When the Mg_Si-As_Si complex in 4H-SiC (4H polytype, charge +1, spin 1, on the hexagonal site of Si and the quasi-cubic site of Si, about Cs symmetry, nucleus: C with 4 Si at 1.88 to 1.89 Å, 2.88 Å from the atom with the most spin, mean of 2 alike) is calculated with HSE06, the principal ¹³C hyperfine value (smallest in size) is 4.16 MHz, the principal ¹³C hyperfine value (middle in size) is 4.28 MHz, the principal ¹³C hyperfine value (largest in size) is 14.1 MHz and the core-polarization part of the isotropic ¹³C hyperfine coupling is -3.54 MHz.
When the V_C-Mg_C complex in diamond (C) (charge -3, spin 1/2, about Ci symmetry, nucleus: C with 3 C at 1.49 to 1.51 Å and 1 Mg at 2.07 Å, with the most spin, mean of 2 alike) is calculated with HSE06, the principal ¹³C hyperfine value (smallest in size) is 61.0 MHz, the principal ¹³C hyperfine value (middle in size) is 61.6 MHz, the principal ¹³C hyperfine value (largest in size) is 134 MHz and the core-polarization part of the isotropic ¹³C hyperfine coupling is -27.3 MHz.